At the BSE on r2SCAN level, (HF)3(NF3) (R3) shows a N K-edge linear dichroism of 16.210 Mb and an E$_{CBM}$ − E$_{peak}$ for the first N K-edge XANES peak (BSE) of 9.4 eV.